First-principles data

* rutile magnesium fluoride, Cl_F defect: DD-RSH-CAM nearest-neighbour Cl–F distance, charge state +2 1.58 Å, Cl off-site displacement, q = +2 0.85 Å, nearest-neighbour Cl–Mg distance, charge state +1 2.36 Å, Cl off-site displacement, q = +1 0.10 Å, nearest-neighbour Cl–Mg distance, charge state 0 2.26 Å, Cl off-site displacement, q = 0 0.11 Å